{"formula": "Ni-Al compound Ni3Al", "sg": "Pmmn", "case": "(100) slab, 6.1 Å film", "xc": "HSE12s", "remark": "doubtful: it includes the strain energy of another functional's geometry", "surface energy γ [J/m²]": 1.88}
{"formula": "As2 Ga1 In2 Sb1", "sg": "Pmm2", "case": "Si(Ga) (next to 4 As), 1 in 4", "xc": "PBEsol", "remark": "doubtful", "substitutional energy [eV]": 1.03}
{"formula": "Sn2CdSeTe2", "sg": "C2", "xc": "HSE03", "atomic volume [A^3/atom]": 29.2}
{"formula": "Cl2 I2 Mg1 Rb2", "sg": "I4/mmm", "xc": "r2SCAN", "reciprocal of the direction-averaged inverse hole effective mass [m0]": 1.135}
{"formula": "ilmenite-type MgTiO3", "case": "Pb(Mg), 1 in 8", "xc": "r2SCAN+rVV10", "theoretical largest gap near E_F [eV]": 2.383, "theoretical ε(lowest unoccupied) − ε(highest occupied) [eV]": 2.383, "experiment": "undoped MgTiO3 (geikielite, R-3): band gap 3.7 eV"}
{"formula": "hafnium aluminum germanide (Hf2AlGe4)", "sg": "P-4m2", "case": "Zr(Hf), 1 in 8", "xc": "r2SCAN", "unit-cell parameter a [angstrom]": 3.749, "length of lattice vector c [angstrom]": 9.298, "⟨d_NN⟩ (dopant site, 10-fold coordination) [angstrom]": 2.890, "relative change in volume per atom [%]": 0.234}
{"formula": "Zr-Ag-In compound Zr2AgIn", "sg": "P4/mmm", "case": "neutral V(Zr), 32-atom cell", "xc": "r2SCAN", "average outward breathing displacement of the defect's nearest neighbours [angstrom]": -0.042, "largest displacement of a host atom [angstrom]": 0.061}
{"formula": "Ca-Ru-Ir-Sn compound Ca2RuIrSn4", "sg": "Amm2", "case": "Cu(Ir), 1 in 4", "xc": "SevenNet-0 (machine-learned potential)", "remark": "doubtful: it relaxed to a cell whose proportions differ from the given one's by over 8%", "substitutional energy [eV]": 0.57}
{"formula": "AgP3O8", "sg": "C2/m", "xc": "PBEsol", "effective mass of electrons [m0]": 0.56}
{"formula": "Ca2In8Ga", "sg": "Cmmm", "case": "Ge substituting for In (site 3 of 3), 1 in 24", "xc": "r2SCAN+D3(BJ)-ATM", "substitutional energy [eV]": 0.47}
{"formula": "Br1 Ga2 I1 Te2", "sg": "Cm", "case": "neutral V(Br), 36-atom cell, from the pure elements", "xc": "PBEsol+D3(BJ)", "remark": "doubtful: it includes the strain energy of another functional's geometry", "formation enthalpy [eV]": 3.09}
{"formula": "ordered Ta0.5Nb0.5W", "sg": "Fm-3m", "case": "neutral V(Ta), 32-atom cell, from the pure elements", "xc": "SevenNet-0 (machine-learned potential)", "formation enthalpy [eV]": 3.90}
{"formula": "strontium scandium zirconium oxide (Sr2ScZrO6)", "sg": "P21/c", "case": "neutral Sr(Sc), 40-atom cell", "xc": "r2SCAN", "average outward breathing displacement of the defect's nearest neighbours [angstrom]": 0.205, "largest displacement of a host atom [angstrom]": 0.431}
{"formula": "As2 O1 S1 Se1", "sg": "C2/m", "xc": "r2SCAN+D3(BJ)", "ΔE_f [eV/atom]": -0.47}
{"formula": "yttrium gallium oxide (Y3GaO)", "sg": "Pm-3m", "case": "neutral Ga(Y), 40-atom cell, from the pure elements", "xc": "HSE06", "remark": "doubtful: it includes the strain energy of another functional's geometry", "formation enthalpy [eV]": 1.16}
{"formula": "As5 In7 Sb3 Ti1", "sg": "Cm", "case": "close pair", "xc": "PBEsol", "net spin magnetic moment per cell [μ_B]": 1.926, "maximum local spin moment [μ_B]": 0.700}
{"formula": "Nb-Pd compound NbPd", "sg": "C2/m", "case": "(100) slab, 13.6 Å film", "xc": "HSE06", "WF [eV]": 4.20}
{"formula": "tin germanide (SnGe13)", "sg": "P1", "case": "Sb(Ge) (site 12 of 13), 1 in 26", "xc": "GFN1-xTB (tight binding)", "DOS within ~0.4 eV of E_F [states/eV per atom]": 0.186}
{"formula": "tin mercury sulfide (SnHgS2)", "sg": "P-1", "case": "(010) slab, 10.4 Å film", "xc": "LDA", "DOS within ~0.2 eV of E_F [states/eV per atom]": 0.389}
{"formula": "Hf4Ti3C2N5", "sg": "R3m", "xc": "MS0", "DOS within ~0.4 eV of E_F [states/eV per atom]": 0.298}
{"formula": "As3 Bi1 Se6", "sg": "P21/m", "xc": "HISS", "effective mass of electrons [m0]": 0.18}
{"formula": "Br2 Cl1 Sc2", "sg": "C2/m", "case": "neutral V(Br) (3-fold site), 30-atom cell, from the pure elements", "xc": "HSE06+D3(BJ)", "remark": "doubtful: it includes the strain energy of another functional's geometry", "formation enthalpy [eV]": 4.29}
{"formula": "TiZn", "sg": "P4/mmm", "case": "Mn substituting for Ti, 1 in 16", "xc": "PET-OMat-S (machine-learned potential)", "substitutional energy [eV]": 0.48}
{"formula": "Ni4Co4Si3Ge", "sg": "Pm", "xc": "HSE06", "DOS within ~0.4 eV of E_F [states/eV per atom]": 0.445}